V2Al3 (#83) by HISS => density of states within about 0.2 eV of the Fermi level 0.379 states/eV per atom